Calculated properties

formula  symmetry  case  functional  remark  E<sub>vac</sub> − E<sub>CBM</sub> [eV]  measured
ilmenite nickel titanate  R-3  (0001) surface, 13.8 Å slab  PBEsol+U  -  6.5  -
AlIn<sub>2</sub>P<sub>2</sub>As  P3m1  (11-20) surface, 6.2 Å slab  PBE  -  4.6  -
AlGaN2  P-4m2  (100) surface, 7.9 Å film  r²SCAN+D3(BJ)  -  3.4  -
Al5GaSe6  -  sheet  r²SCAN  doubtful  3.6  -
GaInSe<sub>2</sub>  P-3m1  atomically thin sheet, 4L  PBE+D3(BJ)  -  4.7  -
AgYCs<sub>2</sub>F<sub>6</sub>  Fm-3m  (110) surface, 10.0 Å slab  r²SCAN  -  2.9  -
Al<sub>2</sub>Ga<sub>2</sub>N<sub>3</sub>As  Cm  (010) surface, 5.1 Å slab  PBEsol  -  4.1  -
IrSbTe  Pca2<sub>1</sub>  (100) surface, 16.0 Å slab  r²SCAN  -  4.6  -
GaIn<sub>2</sub>P<sub>3</sub>  Imm2  (100) surface, 8.0 Å slab  HSE06@PBE  -  3.7  -
antifluorite lithium sulfide  -  (111) surface, 16.4 Å slab  PBEsol  -  1.2  -
2H-WSSe  -  atomically thin sheet, 2L  r²SCAN+D3(BJ)  doubtful  3.4  -
α-quartz silica  -  (0001) surface, 7.4 Å slab  RPBE+D3  -  4.7  SiO2 (phase not stated): electron affinity 0.9 eV
Ga<sub>3</sub>As<sub>2</sub>Sb  P3m1  (11-20) surface, 8.2 Å slab  PBE  -  3.9  -
wurtzite aluminum nitride  -  (10-10) surface, 5.4 Å slab  HSE06  -  2.8  AlN (P63mc): electron affinity 1.9 eV
antimony trisulfide (Sb<sub>2</sub>S<sub>3</sub>)  R-3m  atomically thin sheet, 3L  PBE+D3(BJ)  -  5.1  -
Sn4Se3S5  Cm  sheet, 2 layers  HSE06  doubtful  5.2  -